First-principles data

1. Ge2 In1 S5 Sb1 [P3m1]: HSE06 computed bandgap energy 0.17 eV
2. Bi2O2S (bismuth oxysulfide) [I4/mmm]: PBEsol (remark: without LO-TO splitting) highest optical phonon frequency at Γ 455 cm-1
3. Mo1 Re1 Se4 [P-6m2]: rev-vdW-DF2 (remark: doubtful: it includes the strain energy of another functional's geometry) formation energy from the elements -0.37 eV/atom
4. Al2 As4 Ga4 P1 Sb1 [C2], +2% biaxial strain in the (001) plane: PET-MAD-S 1.6+D3(BJ) (machine-learned potential) strain energy 5.854 meV atom⁻¹, average in-plane stress (tensile positive) 2.009 GPa
5. NaI [Fm-3m], -1.5% uniaxial strain along [111]: PBE electron effective mass m* 0.26 m0
6. NbCo [Pm-3m], +1% uniaxial strain along [111]: MACE-MPA-0 (machine-learned potential) volume per atom 14.7 Å³ per atom
7. Ca1 O4 Zn3 [R3m], -1.2% uniaxial strain along [11-20]: HSE06+D4 computed bandgap energy 2.66 eV
8. Ba3WO6 [R-3]: HSE03 computed direct gap E_g,dir 4.078 eV
9. Co2 K1 O3 Rb1 [R-3m]: CHGNet 0.3.0 (machine-learned potential) (remark: not the ground state) Voigt–Reuss–Hill shear modulus 8.23 GPa, VRH Young's modulus 21.95 GPa, elastic tensor component C11 88.01 GPa, elastic tensor component C12 55.89 GPa, elastic tensor component C13 -1.05 GPa, elastic tensor component C33 13.32 GPa
10. O3 Sn2 Zn1 [C2/m]: r2SCAN unit cell dimension a 9.500 Å, b-axis lattice constant 5.387 Å, lattice parameter c 8.212 Å, mass per unit volume 5.984 g/cm3, average distance from each atom to its closest neighbor 2.106 Å, lattice parameter β (conventional cell) 112.1 degrees
11. Hf2Ti2Si3Ge [Pm]: SevenNet-l3i5 (machine-learned potential) volume per atom 16.5 Å³ per atom
12. Ge1 S4 Sb2 [R3m]: r2SCAN+rVV10 formation energy from the elements -0.27 eV/atom
13. Al2O3 (alumina) [R3m], at 7.5 GPa: HSE06@PBE computed direct gap E_g,dir 6.254 eV; vs measured: Al2O3 (α, R-3c) at ambient pressure: band gap 8.8 eV (direct)
14. Ta2WCo9 [R3m], +0.75% uniaxial strain along [0001]: EAM (force field) strain energy 0.570 meV atom⁻¹, tension-positive uniaxial stress 1.978 GPa
15. WC-type tantalum carbide: PBEsol mass per unit volume 14.13 g/cm3, average distance from each atom to its closest neighbor 2.258 Å, unit cell dimension a 3.025 Å, lattice parameter c 2.863 Å, Ta-site bond length averaged over the 6 nearest neighbours 2.258 Å; vs measured: TaC (cubic, Fm-3m): density 14.5 g/cm³ (293 K)
16. HfZrCl8 [P2], +1% biaxial strain in the (001) plane: PBE+D3(BJ) distance from Zr to its farthest first-shell neighbor 2.681 Å, relative change in the (001) interplanar spacing -0.363 %